r²SCAN predicts that Ir6Te15Se (space group P1) (middle pair) has a d_min(Se–Se) of 3.541 Å.